{"formula": "Bi2O3", "sg": "P3_2, no. 145", "xc": "r²SCAN", "r2SCAN high-frequency relative permittivity": 4.63}
{"formula": "NiAsO3", "sg": "R-3, no. 148", "xc": "r2SCAN+U", "cell volume per atom [Å^3/atom]": 10.4}
{"formula": "(100) Zr3Co2Pd2Sn3 surface", "sg": "I-4m2, no. 119", "xc": "r²SCAN", "electron work function [eV]": 4.23}
{"formula": "ZrO2", "sg": "P2_1/m, no. 11", "xc": "r2SCAN+rVV10", "calculated density [g cm⁻³]": 5.83, "atomisation energy per atom [eV per atom]": 7.67, "experiment": "ZrO2 (phase not stated): density = 5.7 g/cm³ (298 K), cohesive energy = 7.573 eV per atom (heats of formation)"}
{"formula": "Ba2TiSiP4", "sg": "C2/c, no. 15", "xc": "r²SCAN", "calculated density [g cm⁻³]": 3.75, "formation energy ΔE_cp relative to the most competing phases [meV/atom]": 104, "atomisation energy per atom [eV per atom]": 4.36}
{"formula": "Na3PbTe", "sg": "R-3m, no. 166", "xc": "r2SCAN+rVV10", "cell volume per atom [Å^3/atom]": 31.4}
{"formula": "SrRu2Si", "sg": "P21/m", "xc": "r²SCAN", "formation energy from the elements [eV per atom]": -0.40}
{"formula": "NiAl3Ge3", "sg": "R3m, no. 160", "xc": "r²SCAN", "calculated bandgap energy [eV]": 0.00}
{"formula": "TaRhCu", "sg": "Cmcm", "xc": "r²SCAN", "calculated density [g cm⁻³]": 12.94, "formation energy ΔE_cp relative to the most competing phases [meV/atom]": 41, "atomisation energy per atom [eV per atom]": 6.08, "N(E_F) [per eV per atom]": 0.42}
{"formula": "CoNi6Ga", "sg": "P4/mmm, no. 123", "xc": "r²SCAN", "total magnetic moment per atom [μB per atom]": 0.68}
{"formula": "LaYGa2O6", "sg": "I-4, no. 82", "xc": "r²SCAN", "total magnetic moment per atom [μB per atom]": 0.00}
{"formula": "NiInAlO4", "sg": "Imma, no. 74", "xc": "r2SCAN+U", "calculated density [g cm⁻³]": 5.81}
{"formula": "Na2HgSn", "sg": "Cmcm, no. 63", "xc": "r²SCAN", "formation energy from the elements [eV per atom]": -0.26}
{"formula": "Be15SiB2C6", "sg": "P-4m2", "xc": "diffusion Monte Carlo on cohesion (with LDA's fixed nodes, against r2SCAN)", "change in cohesive energy on going from DFT to diffusion QMC [eV per atom]": -0.31}
{"formula": "W5MnIr6", "sg": "Pmm2, no. 25", "xc": "r²SCAN", "total magnetic moment per atom [μB per atom]": 0.00}
{"formula": "LiFe3Pd4Al8", "sg": "Pm-3m, no. 221", "xc": "r²SCAN", "cell volume per atom [Å^3/atom]": 13.5}
{"formula": "(101) BiInS2 surface", "sg": "P2_1/m, no. 11", "xc": "r2SCAN+rVV10", "electron work function [eV]": 4.79}
{"formula": "BaHf5Sn3", "sg": "Immm, no. 71", "xc": "PET-MAD, harmonic, on a structure that the potential relaxed and DFT didn't", "lowest Γ-point optical phonon frequency from a machine-learned potential (negative if imaginary) [1/cm]": 15, "highest zone-centre mode wavenumber from an ML force field neglecting LO/TO splitting [1/cm]": 171, "lowest phonon frequency at cell-doubling wavevectors from a machine-learning potential (negative if imaginary) [1/cm]": 6, "wavenumber of the largest imaginary mode from a machine-learned force field (written as negative, 0 if absent) [1/cm]": 0, "highest phonon wavenumber calculated with a machine-learning force field [1/cm]": 171, "MLIP-predicted mean phonon wavenumber [1/cm]": 103}
{"formula": "Ca2PN3", "sg": "Cmce", "xc": "r²SCAN", "B_0 [GPa]": 130}
{"formula": "Co4Ga", "sg": "R-3m, no. 166", "xc": "r²SCAN", "calculated density [g cm⁻³]": 8.90, "formation energy ΔE_cp relative to the most competing phases [meV/atom]": 14, "atomisation energy per atom [eV per atom]": 4.41, "N(E_F) [per eV per atom]": 0.85}
{"formula": "Nb3Pd4C3", "sg": "P2_1/m, no. 11", "xc": "r²SCAN", "formation energy from the elements [eV per atom]": -0.23}
{"formula": "Al2VO4", "sg": "Cmcm, no. 63", "xc": "r2SCAN+U", "total magnetic moment per atom [μB per atom]": 0.00}
{"formula": "AgTiF6", "sg": "P4/m, no. 83", "xc": "r2SCAN+rVV10", "B_0 [GPa]": 45}
{"formula": "Pd2VSe6", "sg": "P-3m1", "xc": "r²SCAN", "cell volume per atom [Å^3/atom]": 22.8}
{"formula": "ordered Cs0.5Rb0.5Cu2F6", "sg": "I-4m2, no. 119", "xc": "r2SCAN+rVV10", "cell volume per atom [Å^3/atom]": 14.4}
{"formula": "CsScO2", "sg": "Cmce", "xc": "HSE", "calculated bandgap energy [eV]": 4.85}
{"formula": "CoIrO3", "sg": "P-42_1m, no. 113", "xc": "r2SCAN+U", "cell volume per atom [Å^3/atom]": 11.2}
{"formula": "Cm2CoB3", "sg": "P6/mmm", "xc": "r²SCAN", "cell volume per atom [Å^3/atom]": 13.8}
{"formula": "CaY4Co4RuC5", "sg": "P42/m", "xc": "r²SCAN", "formation energy from the elements [eV per atom]": -0.28}
{"formula": "Al2Mo3N6", "sg": "P6_3/mcm, no. 193", "xc": "r²SCAN", "calculated density [g cm⁻³]": 6.66, "atomisation energy per atom [eV per atom]": 5.77}
{"formula": "Ti4IrN3", "sg": "P63/mmc", "xc": "r²SCAN", "cell volume per atom [Å^3/atom]": 10.9}
{"formula": "Th2Fe2In", "sg": "Cmmm", "case": "(111) surface", "xc": "r²SCAN", "surface energy per unit area [J/m²]": 1.28}